Calculated properties

Li3NbS4 (I-42m) was studied in HSE06 hybrid DFT, where its net magnetic moment μ equals 0.00 μB/atom.
Within r2SCAN meta-GGA, La2FeN3 (Immm) is found to have an E_f of -1.19 eV/atom.